Computed values

We ran r2SCAN meta-GGA on hexagonal YPO4 (P6222) and found that its E_form is -3.25 eV atom⁻¹. We ran r2SCAN meta-GGA on HfInGa2 (I4/mmm, No. 139) and found that its E_form is -0.24 eV atom⁻¹. When copper(II) metaborate (I-42d, No. 122) is calculated with r2SCAN+U+rVV10, the E_form is -2.17 eV atom⁻¹. When SmCoSi2 (Cmcm, No. 63) is calculated with r2SCAN meta-GGA, the E_form is -0.74 eV atom⁻¹. When Mg3SbN (Pm-3m) is calculated with r2SCAN+rVV10, the E_form is -0.78 eV atom⁻¹. We ran r2SCANh on CdMn3S4 (P3m1, No. 156) and found that its E_form is -1.14 eV atom⁻¹. We ran r2SCAN meta-GGA on Ca4O3 (P4/mmm) and found that its E_form is -2.73 eV atom⁻¹. When ScNbF7 (P2_1, No. 4) is calculated with HSE06+D3, the E_form is -3.54 eV atom⁻¹. When SrOs2As2 (I4/mmm) is calculated with r2SCAN meta-GGA, the E_form is -0.41 eV atom⁻¹. We ran r2SCAN meta-GGA on SrScRhS4 (P2_1/m, No. 11) and found that its E_form is -1.65 eV atom⁻¹. We ran r2SCAN+rVV10 on Sc3InSe6 (C2/m, No. 12) and found that its E_form is -1.62 eV atom⁻¹. We ran r2SCAN+rVV10 on NbPd3Te3 (Pnma, No. 62) and found that its E_form is -0.40 eV atom⁻¹. When Cs2MnS2 (Ibam, No. 72) is calculated with HSE06 hybrid DFT, the E_form is -1.29 eV atom⁻¹. When NiMo6Te6 (C2/m) is calculated with r2SCAN+rVV10, the E_form is -0.21 eV atom⁻¹. When SbTeSe (C2/m, No. 12) is calculated with vdW-DF3-opt2, the E_form is -0.11 eV atom⁻¹. We ran r2SCAN+rVV10 on palladium monocarbide (P-3, No. 147) and found that its E_form is 0.08 eV atom⁻¹. We ran r2SCAN meta-GGA on Cu2AgIn3 (Fmm2) and found that its E_form is 0.01 eV atom⁻¹. We ran r2SCAN+U on Ni2PtO4 (Cmmm) and found that its E_form is -0.99 eV atom⁻¹. We ran r2SCAN meta-GGA on SrZrN2 (P6_3/mmc, No. 194) and found that its E_form is -1.56 eV atom⁻¹. When KLaNiN2 (Pmmn, No. 59) is calculated with r2SCAN meta-GGA, the E_form is -0.61 eV atom⁻¹. When Bi2IrSe5 (P2_1/m, No. 11) is calculated with HSE06+D3, the E_form is -0.42 eV atom⁻¹. We ran r2SCAN+D4 on Ti2V (P-3m1) and found that its E_form is 0.03 eV atom⁻¹. When Ag5AlS4 (P-42_1c, No. 114) is calculated with r2SCAN+rVV10, the E_form is -0.37 eV atom⁻¹. When PrZn3MnN4 (Pm, No. 6) is calculated with r2SCAN meta-GGA, the E_form is -0.44 eV atom⁻¹.